Calculated properties

Q: What does r2SCAN+D3(BJ)-ATM give for the (11-20) surface of SrUO4 [R-3m] (7.8 Å film)?
A: The surface energy per unit area is 1.0 J/m^2.

Task: estimate the DFT-HSE06 result for ordered Ga0.75Al0.25P0.75Sb0.25 [P3m1, no. 156].
Answer: calculated energy of the lowest unoccupied state relative to the highest occupied state 0.074 eV